2H-SnS2 [P-3m1, No. 164], +1% biaxial strain parallel to (0001), zero out-of-plane strain by PBE+D3 => strain energy 2.155 meV per atom, avg. in-plane stress (+ = tension) 1.476 GPa
WTiC2 (tungsten titanium carbide) [P-6m2, No. 187] by r2SCAN => ρ_ph(300 K) in the ab plane 64.19 micro-ohm cm, c-axis electron-phonon resistivity at room temperature 120.9 micro-ohm cm, λ 0.915, electron mean free path λ (300 K) 1.908 nm
Mo2AsN [P-6m2] by PBEsol => atomic volume 13 A^3/atom
scheelite-type WSrO4 by PBEsol => calculated energy band gap 4.3 eV